Simulation summary

HSE06 gives CaCo2SiP(100) [I4mm] (film thickness 7.6 Å) (remark: doubtful: it includes the strain energy of another functional's geometry) a surface energy of 1.76 J/m2.

r²SCAN predicts that SrCa2Au(110) [P4mm] (film thickness 8.0 Å) has a surface energy of 0.52 J/m2.